DFT-r2SCAN predicts that a (301) slab of dithorium triselenide (Th2Se3) [Pnma] has a work function of 3.54 eV.
DFT-r2SCAN predicts that the (112) surface of Mo3Si4 [I4/mmm] has a work function of 4.15 eV.
DFT-PBEsol gives a (210) slab of MoTi4Te4 [I4/m] a work function of 3.63 eV.
DFT-r2SCAN gives the (010) surface of Er2SbSe [Pmmn] a work function of 3.18 eV.
DFT-r2SCAN predicts that the (111) surface of CrB-type ScSi [Cmcm] has a work function of 4.10 eV.
DFT-r2SCAN gives a (001) slab of PbBaP [P4/nmm] a work function of 2.98 eV.
DFT-r2SCAN predicts that a (001) slab of Al3Y2Si4 [Cmce] has a work function of 4.12 eV.
DFT-r2SCAN gives the (100) surface of half-Heusler MgAuSn [F-43m] a work function of 4.28 eV.